Calculated properties

With r²SCAN, we obtain for LaAuGe2 (space group Cmcm) an electron occupation of the 4s subshell per germanium atom of 1.5, a band center ε_4s − EF of occupied Ge states of -8.76 eV, an electron occupation of the 4p subshell per germanium atom of 2.8 and a band center ε_4p − EF of occupied Ge states of -3.43 eV.
Calculations on Y3Rh2In4 (space group P-6) with r²SCAN yield an electron occupation of the 5p subshell per indium atom of 2.2 and a band center ε_5p − EF of occupied In states of -2.44 eV.
Calculations on MoPd5Cu4 (space group P4/mmm) with r²SCAN yield an electron occupation of the 4d subshell per molybdenum atom of 5.1, a band center ε_4d − EF of occupied Mo states of -2.62 eV, an electron occupation of the 4d subshell per palladium atom of 9.4, a band center ε_4d − EF of occupied Pd states of -2.91 eV, an electron occupation of the 3d subshell per copper atom of 9.8 and a band center ε_3d − EF of occupied Cu states of -2.16 eV.
Calculations on Sc2Ti4O9 (space group Cc) with r2SCAN+U yield an electron occupation of the 3d subshell per scandium atom of 1.2, an occupied Sc 3d band center relative to the valence band maximum of -5.37 eV, an electron occupation of the 3d subshell per titanium atom of 2.1, an occupied Ti 3d band center relative to the valence band maximum of -3.42 eV, an electron occupation of the 2p subshell per oxygen atom of 5.0 and an occupied O 2p band center relative to the valence band maximum of -4.95 eV.